Simulation summary

formula & symmetry & case & method & remark & result \\
\hline
CaF$_8$Y$_2$ & Fmm2, no. 42 & hole carriers & r2SCAN + spin-orbit coupling & The holes are so heavy that they may hop rather than move in bands, which the calculation assumes & 300 K Seebeck coefficient when doped to 1e+18 carriers per cubic centimeter 807 μV/K; 300 K Seebeck coefficient when doped to 1e+19 carriers per cubic centimeter 608 μV/K; 300 K Seebeck coefficient when doped to 1e+20 carriers per cubic centimeter 410 μV/K; 300 K Seebeck coefficient when doped to 1e+21 carriers per cubic centimeter 210 μV/K \\
magnesium sulphate & Pnma, no. 62 & mobile electrons & r2SCAN + spin-orbit coupling & - & 300 K Seebeck coefficient when doped to 1e+18 carriers per cubic centimeter -407 μV/K; 300 K Seebeck coefficient when doped to 1e+19 carriers per cubic centimeter -216 μV/K; 300 K Seebeck coefficient when doped to 1e+20 carriers per cubic centimeter -70 μV/K \\
LaO$_{11}$Sr$_2$Ta$_3$ & Immm, no. 71 & mobile electrons & r2SCAN + spin-orbit coupling & - & 300 K Seebeck coefficient when doped to 1e+18 carriers per cubic centimeter -589 μV/K; 300 K Seebeck coefficient when doped to 1e+19 carriers per cubic centimeter -393 μV/K; 300 K Seebeck coefficient when doped to 1e+20 carriers per cubic centimeter -214 μV/K; 300 K Seebeck coefficient when doped to 1e+21 carriers per cubic centimeter -79 μV/K \\
O$_6$Se$_2$Ti & P2$_1$/c, no. 14 & hole carriers & HSE06 + spin-orbit coupling & - & 300 K Seebeck coefficient when doped to 1e+18 carriers per cubic centimeter 734 μV/K; 300 K Seebeck coefficient when doped to 1e+19 carriers per cubic centimeter 536 μV/K; 300 K Seebeck coefficient when doped to 1e+20 carriers per cubic centimeter 342 μV/K; 300 K Seebeck coefficient when doped to 1e+21 carriers per cubic centimeter 171 μV/K \\
CaGeO$_5$Ti & C2/c, no. 15 & mobile electrons & HSE06 + spin-orbit coupling & - & 300 K Seebeck coefficient when doped to 1e+18 carriers per cubic centimeter -516 μV/K; 300 K Seebeck coefficient when doped to 1e+19 carriers per cubic centimeter -320 μV/K; 300 K Seebeck coefficient when doped to 1e+20 carriers per cubic centimeter -147 μV/K; 300 K Seebeck coefficient when doped to 1e+21 carriers per cubic centimeter -66 μV/K \\
AgCuZnSnSe4 & I-4 & holes & r2SCAN + spin-orbit coupling & The undoped crystal's own electrons and holes change the coefficient by 10 μV/K or more up to 10¹⁸ per cm³ at 300 K, up to 10¹⁹ at 600 K and up to 10²⁰ at 900 K, and the second set's often at heavier doping and lower temperature too. Those values, of which some even have their sign reversed, hang on the gap, and on giving electrons and holes the same relaxation time. r2SCAN usually makes a gap too narrow. HSE06 gives these bands a gap of 0.75 eV & 300 K Seebeck coefficient when doped to 1e+18 carriers per cubic centimeter 132 μV/K; 300 K Seebeck coefficient when doped to 1e+19 carriers per cubic centimeter 294 μV/K; 300 K Seebeck coefficient when doped to 1e+20 carriers per cubic centimeter 153 μV/K; 300 K Seebeck coefficient when doped to 1e+21 carriers per cubic centimeter 66 μV/K \\
BaCuP$_3$Si$_2$ & P2$_1$/m, no. 11 & hole carriers & HSE06 + spin-orbit coupling & - & 300 K Seebeck coefficient when doped to 1e+18 carriers per cubic centimeter 459 μV/K; 300 K Seebeck coefficient when doped to 1e+19 carriers per cubic centimeter 266 μV/K; 300 K Seebeck coefficient when doped to 1e+20 carriers per cubic centimeter 108 μV/K; 300 K Seebeck coefficient when doped to 1e+21 carriers per cubic centimeter 25 μV/K \\
BaPd & Cmcm, no. 63 & hole carriers & r2SCAN + spin-orbit coupling & The undoped crystal's own electrons and holes change the coefficient by 10 μV/K or more up to 10²⁰ per cm³ at 300 K, up to 10²¹ at 600 K and up to 10²¹ at 900 K, and the second set's often at heavier doping and lower temperature too. Those values hang on the overlap, and on giving electrons and holes the same relaxation time & 300 K Seebeck coefficient when doped to 1e+18 carriers per cubic centimeter 28 μV/K; 300 K Seebeck coefficient when doped to 1e+19 carriers per cubic centimeter 29 μV/K; 300 K Seebeck coefficient when doped to 1e+20 carriers per cubic centimeter 33 μV/K; 300 K Seebeck coefficient when doped to 1e+21 carriers per cubic centimeter 30 μV/K \\
Ba3Ge2N2 & P21/m & holes & HSE06 + spin-orbit coupling & - & 300 K Seebeck coefficient when doped to 1e+18 carriers per cubic centimeter -4 μV/K; 300 K Seebeck coefficient when doped to 1e+19 carriers per cubic centimeter -5 μV/K; 300 K Seebeck coefficient when doped to 1e+20 carriers per cubic centimeter -5 μV/K; 300 K Seebeck coefficient when doped to 1e+21 carriers per cubic centimeter -8 μV/K \\
V2O5 & Cmcm & holes & HSE06 + spin-orbit coupling & - & 300 K Seebeck coefficient when doped to 1e+18 carriers per cubic centimeter 797 μV/K; 300 K Seebeck coefficient when doped to 1e+19 carriers per cubic centimeter 598 μV/K; 300 K Seebeck coefficient when doped to 1e+20 carriers per cubic centimeter 400 μV/K; 300 K Seebeck coefficient when doped to 1e+21 carriers per cubic centimeter 207 μV/K \\
n = 2 Ruddlesden–Popper O$_7$Sr$_3$Ti$_2$ & - & mobile electrons & r2SCAN + spin-orbit coupling & - & 300 K Seebeck coefficient when doped to 1e+18 carriers per cubic centimeter -524 μV/K; 300 K Seebeck coefficient when doped to 1e+19 carriers per cubic centimeter -326 μV/K; 300 K Seebeck coefficient when doped to 1e+20 carriers per cubic centimeter -146 μV/K; 300 K Seebeck coefficient when doped to 1e+21 carriers per cubic centimeter -27 μV/K \\
tricalcium tungstate & R$\bar{3}$, no. 148 & hole carriers & HSE06 + spin-orbit coupling & The holes are so heavy that they may hop rather than move in bands, which the calculation assumes & 300 K Seebeck coefficient when doped to 1e+18 carriers per cubic centimeter 772 μV/K; 300 K Seebeck coefficient when doped to 1e+19 carriers per cubic centimeter 574 μV/K; 300 K Seebeck coefficient when doped to 1e+20 carriers per cubic centimeter 375 μV/K; 300 K Seebeck coefficient when doped to 1e+21 carriers per cubic centimeter 175 μV/K \\